Calculated properties

At the PBE0-D3(BJ) level, the gas-phase reaction ScCp2(NHMe) → ScCp2 + NHMe shows an initial-state Sc-N bond length for the ligand that is lost of 2.005 Å, a total Mayer-Wiberg bond order to the leaving ligand of 0.97, a reciprocal of the compliance constant of the bond that breaks of 249 N/m, a net Bader charge on the leaving group in the reactant of -0.61 e and a ΔE_elec for dissociation into unrelaxed fragments of 378 kJ mol⁻¹.
At the PBE0-D3(BJ) level, the gas-phase reaction ScCl3(NH2Me) → ScCl3 + MeNH2 shows an initial-state Sc-N bond length for the ligand that is lost of 2.234 Å, a total Mayer-Wiberg bond order to the leaving ligand of 0.42, a reciprocal of the compliance constant of the bond that breaks of 116 N/m, a net Bader charge on the leaving group in the reactant of 0.11 e and a ΔE_elec for dissociation into unrelaxed fragments of 181 kJ mol⁻¹.
According to PBE0-D3(BJ), the gas-phase reaction ScCl3(NMe3) → ScCl3 + NMe3 has an initial-state Sc-N bond length for the ligand that is lost of 2.241 Å, a total Mayer-Wiberg bond order to the leaving ligand of 0.39, a reciprocal of the compliance constant of the bond that breaks of 118 N/m, a net Bader charge on the leaving group in the reactant of 0.11 e and a ΔE_elec for dissociation into unrelaxed fragments of 195 kJ mol⁻¹.